With r²SCAN+rVV10, we obtain for initially bare Ir(111), after adsorbing 7.9 Br per nm² (0.76 nm² cell) (remark: from a provisional projection) a mean ICOHP of the intact back bonds to Ir before the modification (surface Ir bonded to 1 Br of the added atoms) of -1.53 eV and a mean ICOHP of the intact back bonds to Ir after the modification (surface Ir bonded to 1 Br of the added atoms) of -1.46 eV.